DFT results

Br-substituted a-HfO2, 0.8 of the initial 6.7 OH per nm² exchanged for Br, reaction OH(surface) + 1/2 Br2(g) → Br(surface) + 1/2 O2(g) + 1/2 H2(g), 1.20 nm² cell / r2SCAN+rVV10 (remark: not checked against measurements; one patch of a glass that a learned potential made) / coverage-averaged reaction energy, 0 → this coverage 1.23 eV
rearranged configuration of a-Ta2O5 with surface OH after HF adsorption at 0.8 molecules/nm², reaction HF(g) → HF(surface, split or whole), 1.27 nm² cell / rev-vdW-DF2//r2SCAN+rVV10 (remark: not checked against measurements; one patch of a glass that a learned potential made) / coverage-averaged reaction energy, 0 → this coverage -1.20 eV
initially bare NiAl(110), after adsorbing 1.1 Cl per nm², reaction Cl(g) → Cl(surface), 0.92 nm² cell / rev-vdW-DF2//r2SCAN+rVV10 (remark: r2SCAN+rVV10 missed its lab check) / coverage-averaged reaction energy, 0 → this coverage -3.26 eV
Si(100)-p(2×2) + 13.5 H/nm², adsorbed on the bare buckled-dimer surface, reaction 1/2 H2(g) → H(surface), 1.18 nm² cell / rev-vdW-DF2//r2SCAN+rVV10 (remark: r2SCAN+rVV10 missed its lab check on metals; a rebuilt layer, which a real surface needn't reach) / coverage-averaged reaction energy, 0 → this coverage -0.48 eV / avg. reaction energy, initial coverage 10.2 nm⁻², final coverage as stated 0.07 eV
hydroxylated bixbyite Y2O3(111), with 3.1 bridging OH per nm², after replacing 1.0 OH per nm² by Cl, reaction OH(surface) + HCl(g) → Cl(surface) + H2O(g), 1.94 nm² cell / RPA@PBEsol//r2SCAN+rVV10 (remark: not checked against measurements) / coverage-averaged reaction energy, 0 → this coverage -1.04 eV
Cl-adsorbed Al(110) (θ = 13.3 Cl/nm², initially adsorbate-free surface), reaction HCl(g) → Cl(surface) + 1/2 H2(g), 0.90 nm² cell / r2SCAN+rVV10 (remark: this method missed its lab check; a rebuilt layer, which a real surface needn't reach) / coverage-averaged reaction energy, 0 → this coverage -1.45 eV
rearranged configuration of a-SiO2 with surface OH after HCl adsorption at 1.4 molecules/nm², reaction HCl(g) → HCl(surface, split or whole), 1.45 nm² cell / HSE06//r2SCAN+rVV10 (remark: not checked against measurements; a rebuilt layer, which a real surface needn't reach; one patch of a glass that a learned potential made) / coverage-averaged reaction energy, 0 → this coverage -0.49 eV / avg. reaction energy, initial coverage 0.7 nm⁻², final coverage as stated -0.63 eV
N-adsorbed Cu(111) (θ = 13.7 N/nm², initially adsorbate-free surface), reaction N(g) → N(surface), 0.66 nm² cell / RPBE//r2SCAN+rVV10 (remark: r2SCAN+rVV10 missed its lab check; a rebuilt layer, which a real surface needn't reach) / coverage-averaged reaction energy, 0 → this coverage -3.54 eV
InP(110) slab, initially bare, with F surface coverage of 2.7 atoms per square nanometre, reaction 1/2 F2(g) → F(surface), 1.47 nm² cell / r2SCAN+rVV10 (remark: this method missed its lab check on metals; a rebuilt layer, which a real surface needn't reach) / coverage-averaged reaction energy, 0 → this coverage -3.45 eV / avg. reaction energy, initial coverage 1.4 nm⁻², final coverage as stated -3.79 eV
monolayer MoS2 with 11.5 S per nm² replaced by F, reaction S(surface) + 1/2 F2(g) → F(surface) + 1/2 S2(g), 1.40 nm² cell / RPBE//r2SCAN+rVV10 (remark: not checked against measurements) / coverage-averaged reaction energy, 0 → this coverage -0.57 eV
initially clean amorphous InGaZnO4 after adsorption of 6.0 HF/nm², reaction HF(g) → HF(surface, split or whole), 1.16 nm² cell / HSE06//r2SCAN+rVV10 (remark: not checked against measurements; a rebuilt layer, which a real surface needn't reach; one patch of a glass that a learned potential made) / coverage-averaged reaction energy, 0 → this coverage -1.47 eV / avg. reaction energy, initial coverage 3.4 nm⁻², final coverage as stated -1.23 eV
hydroxylated β-Ga2O3(010), with 5.8 terminal OH and 5.8 bridging OH per nm², after replacing 11.6 OH per nm² by F, reaction OH(surface) + 1/2 F2(g) → F(surface) + 1/2 O2(g) + 1/2 H2(g), 1.37 nm² cell / HSE06//r2SCAN+rVV10 (remark: not checked against measurements; a rebuilt layer, which a real surface needn't reach) / coverage-averaged reaction energy, 0 → this coverage -0.44 eV
(111)-oriented bixbyite In2O3 with 1.7 oxygen atoms per nm² of its clean surface exchanged for bromine at 2 Br per O, reaction O(surface) + Br2(g) → 2 Br(surface) + 1/2 O2(g), 1.78 nm² cell / HSE06//r2SCAN+rVV10 (remark: not checked against measurements) / coverage-averaged reaction energy, 0 → this coverage -1.51 eV
Si0.5Ge0.5(100)-(2×1), with one H on each dimer atom, after replacing 1.6 H per nm² by Cl, reaction H(surface) + HCl(g) → Cl(surface) + H2(g), 1.23 nm² cell / r2SCAN+rVV10 (remark: this method missed its lab check on metals; one random arrangement of the alloy) / coverage-averaged reaction energy, 0 → this coverage -0.86 eV / avg. reaction energy, initial coverage 0.8 nm⁻², final coverage as stated -0.85 eV
AlN(10-10), with one F on each top Al and one H on each top N, after replacing 2.2 N per nm² by 3 F each, reaction N(surface) + 3/2 F2(g) → 3 F(surface) + 1/2 N2(g), 0.93 nm² cell / rev-vdW-DF2//r2SCAN+rVV10 (remark: not checked against measurements; a rebuilt layer, which a real surface needn't reach) / coverage-averaged reaction energy, 0 → this coverage -9.52 eV
clean (100) surface of cubic TaN after uptake of 1.3 Cl atoms/nm², reaction Cl(g) → Cl(surface), 0.77 nm² cell / rev-vdW-DF2//r2SCAN+rVV10 (remark: not checked against measurements; the starting surface has a lower form) / coverage-averaged reaction energy, 0 → this coverage -4.24 eV
Br-adsorbed Au(100) (θ = 0.7 Br/nm², initially adsorbate-free surface), reaction 1/2 Br2(g) → Br(surface), 1.34 nm² cell / RPBE//r2SCAN+rVV10 (remark: r2SCAN+rVV10 missed its lab check) / coverage-averaged reaction energy, 0 → this coverage -0.81 eV
initially bare Ni(100), after adsorbing 16.7 N per nm², reaction NH3(g) → N(surface) + 3/2 H2(g), 0.96 nm² cell / r2SCAN+rVV10 (remark: this method missed its lab check; a rebuilt layer, which a real surface needn't reach; its electronic state is in doubt) / coverage-averaged reaction energy, 0 → this coverage 0.67 eV
reconstructed bare β-Si3N4(0001) after substitution of F for N (2.0 N sites per nm², 3 F per site), reaction N(surface) + 3/2 F2(g) → 3 F(surface) + 1/2 N2(g), 1.50 nm² cell / RPBE//r2SCAN+rVV10 (remark: not checked against measurements; a rebuilt layer, which a real surface needn't reach; its edge-sharing tetrahedra may be unusually reactive) / coverage-averaged reaction energy, 0 → this coverage -15.38 eV
initially bare a-Al2O3 after replacement of 7.2 O/nm² with F (2 F per O replaced), reaction O(surface) + F2(g) → 2 F(surface) + 1/2 O2(g), 1.11 nm² cell / RPBE//r2SCAN+rVV10 (remark: not checked against measurements; a rebuilt layer, which a real surface needn't reach; one patch of a glass that a learned potential made; the slab may be too thin) / coverage-averaged reaction energy, 0 → this coverage -4.56 eV
Br-adsorbed Pt(111) (θ = 1.2 Br/nm², initially adsorbate-free surface), reaction Br(g) → Br(surface), 0.80 nm² cell / rev-vdW-DF2//r2SCAN+rVV10 (remark: r2SCAN+rVV10 missed its lab check; r2SCAN+rVV10's magnetism here may be an artefact) / coverage-averaged reaction energy, 0 → this coverage -2.78 eV
hydroxylated m-ZrO2(-111) (4.5 bridging OH nm⁻²) after exchange of 4.5 OH nm⁻² for Cl, reaction OH(surface) + 1/2 Cl2(g) → Cl(surface) + 1/2 O2(g) + 1/2 H2(g), 1.33 nm² cell / r2SCAN+rVV10 (remark: not checked against measurements) / coverage-averaged reaction energy, 0 → this coverage 1.17 eV
4H-SiC(0001), with one H on each top Si atom, after adsorbing 3.1 HF per nm², reaction HF(g) → HF(surface, split or whole), 0.98 nm² cell / HSE06//r2SCAN+rVV10 (remark: r2SCAN+rVV10 missed its lab check on metals; a rebuilt layer, which a real surface needn't reach; on the hexagonally stacked one of this polytype's two terraces) / coverage-averaged reaction energy, 0 → this coverage -0.84 eV / avg. reaction energy, initial coverage 2.0 nm⁻², final coverage as stated -0.98 eV
Cl-adsorbed Pd(110) (θ = 14.0 Cl/nm², initially adsorbate-free surface), reaction HCl(g) → Cl(surface) + 1/2 H2(g), 0.86 nm² cell / RPBE//r2SCAN+rVV10 (remark: r2SCAN+rVV10 missed its lab check; a rebuilt layer, which a real surface needn't reach; its electronic state is in doubt; r2SCAN+rVV10's magnetism here may be an artefact) / coverage-averaged reaction energy, 0 → this coverage 0.02 eV